First-principles data

Formula; Symmetry; Functional; Volume [Å³ per atom]
ZnInGa₂; P4/mmm, #123; r2SCAN; 19.2